Compound & Symmetry & Case & Functional & Remark & Result \\
\hline
bulk AlF3 & R-3c & etch reaction AlF3(s) + 3 Hdmae(g) → Al(dmae)3(g) + 3 HF(g) (dmae = 2-dimethylaminoethoxide) & ωB97M-V//r2SCAN+rVV10 & only r2SCAN+rVV10 has a lab check's verdict & net reaction energy per atom removed 2.95 eV \\
quartz-type germanium oxide & - & (H$_\text{i}$–Al$_\text{Ge}$) defect complex, in its lowest form at each charge & DD-r2SCAN & the supercell may bias an open shell's anisotropy; not checked against measurements & lowest eigenvalue of the elastic dipole tensor in charge state +1, with the Fermi level at the VBM (positive for lattice expansion) -1.4 eV; intermediate principal component of the defect elastic dipole in charge state +1, Fermi energy at the valence-band maximum, positive for a defect that expands the host 1.1 eV; largest eigenvalue of the defect force-dipole tensor at charge +1, with the Fermi level at the valence band edge (positive when the defect expands the lattice) 3.0 eV \\
a-InGaZnO (In:Ga:Zn = 2:1:2) & - & Ga atom (neighbours O at 1.83, 1.87 and 1.88 Å; H at 1.58 Å; nearest metal In at 3.04 Å; 1.58 Å from the defect) at an O vacancy holding one H (charge -1; as H on metal; the missing O was bonded to 1 Ga and 3 Zn; nearest metals Zn at 1.7 Å, Ga at 2.1 Å, Zn at 2.5 Å, Zn at 2.8 Å and In at 2.8 Å) & DFT-r2SCAN & such values missed their lab check; a learned potential made the glass; it may ionize in a larger cell; metals trap two of the electrons, and in HSE06 such forms are almost never as stable as charge +1 & NQCC C_Q for Ga-71 19.1 MHz; η$_Q$ 0.79 \\
amorphous phase of InGaZnO$_4$ (3 K/ps quench) & - & Ga atom (bonded to 4 O; 3.83 Å from the defect) at an O vacancy with one H 2.9 Å away (charge -1; as H on metal; the missing O was bonded to 3 In; the metals nearest to the vacant site are In at 1.9 Å, In at 1.9 Å, In at 2.0 Å, Zn at 2.9 Å and Ga at 3.5 Å) & LAK on r2SCAN geometries & such values missed their lab check; a learned potential made the glass; metals trap two of the electrons, and in HSE06 such forms are almost never as stable as charge +1; includes a lasting rearrangement of the glass & NQCC C_Q for Ga-71 -17.7 MHz \\
β-gallia & C2/m, monoclinic & (Ge$_\text{Ga}$–F$_\text{O}$) defect complex, charge 0, on the O site with 3 Ga at 1.84 to 1.94 Å and the Ga site with 4 O at 1.84 to 1.87 Å & DFT-r2SCAN & such values missed their lab check, which had only other elements & initial-state Ga 2p BE shift vs. pristine bulk (one atom, 1.9 Å from defect center) 0.14 eV; initial-state Ga 2p BE shift vs. pristine bulk (one atom, 2.7 Å from defect center) 0.18 eV; initial-state Ga 2p BE shift vs. pristine bulk (one atom, 3.4 Å from defect center) 0.20 eV; initial-state Ga 2p BE shift vs. pristine bulk (one atom, 3.7 Å from defect center) -0.01 eV; initial-state Ga 2p BE shift vs. pristine bulk (one atom, 4.2 Å from defect center) 0.01 eV \\
Ho-substituted polar orthorhombic Hf$_{0.5}$Zr$_{0.5}$O$_2$ with Ho on 6.25% of cation sites and 1.56% of the O sites vacant to compensate it & - & stress-free, one quasi-random Hf15Zr15Ho2O63 cell, uniform polarization reversal with the polar and spacer layers swapping roles & HSE06 on r2SCAN+rVV10 geometries & not checked against measurements & ferroelectric switching energy barrier 46.4 meV per formula unit \\
silicon carbodiimide nitride & Aea2, orthorhombic & In$_\text{C}$ & DFT-r2SCAN & - & distance between In and its nearest neighbor N in the +2 charge state 2.07 Å; In dopant offset from the lattice site at q = +2 2.07 Å; distance between In and its nearest neighbor N in the +1 charge state 1.96 Å; In dopant offset from the lattice site at q = +1 1.59 Å; distance between In and its nearest neighbor N in the 0 charge state 1.98 Å; In dopant offset from the lattice site at q = 0 1.28 Å \\
Mg-substituted wurtzite ZnS (41.7% cation-site substitution) & - & stress-free, one quasi-random Zn28Mg20S48 cell, single domain & DFT-r2SCAN & not checked against measurements & e$_{33}$ 0.37 C/m2; e$_{31}$ -0.20 C/m2; e$_{15}$ -0.16 C/m2; e$_{31}$,f -0.33 C/m2 \\
ruthenium metal & P6$_3$/mmc, hexagonal & (0001) cleavage with Ag replacing Ru atoms at the fracture plane, 3.95 Ag per nm² or 1 per 4 primitive cells of the plane, neutral cell, cut between atomic planes 2.13 Å apart & r2SCAN+rVV10 on r2SCAN geometries & not checked against measurements & change in rigid work of separation per Ag atom relative to the pure crystal -1.57 eV; σ$_{max}$ of the rigid traction–separation curve (estimated at the r²SCAN peak position) 35.9 GPa; relative shift of the maximum traction from the pure-crystal value, estimated at the opening of maximum traction in r2SCAN -14.5 % \\
β-Si3N4(0001) with 6.0 NH2 and 6.0 NH per nm² & - & band of the Si-N stretch of NH2 bonded to Si (mixed with the motion of the slab's own bonds; the higher in wavenumber of 2 such; 2 modes per cell) at the reacting site after the step N-HfCl(NH2)2* + NH3 → N-Hf(NH2)3* + HCl (earlier: HfCl4 binds at N-H and loses Cl as HCl, then NH3 replaces the grafted group's Cl with NH2, releasing HCl (twice)), 1.5 nm² cell & r2SCAN+rVV10 & the product may have lower forms; less sure, as it couples to atoms that were held & relative contribution of the named vibration to the band 56 % \\
silicon vacancy near the interface of Hf$_{0.5}$Zr$_{0.5}$O$_2$/SiO$_2$ on the (001) surface of Si & - & 7.2 Å into the Si from interface 1, the upper (001) face of Si against SiO2, at a site bonded to 4 Si, Fermi level at the VBM of Si, against Si & HISS & one site in one model; the defect moves or rebonds away from this site; not checked against measurements & formation energy of the defect with charge q = -1 5.47 eV \\
wolfram & Im-3m, cubic & step running along the [-111] direction on the (211) facet, unreconstructed, one layer high, from the vicinal (523) surface with terraces 11.2 Å wide & LDA on rescaled PBEsol geometries & the same calculation in r2SCAN+rVV10 missed its lab check; not converged with the slab's thickness or the k-mesh & step energy per repeat unit along the edge 182 meV; E$_{step}$ per unit length 66.7 meV/Å \\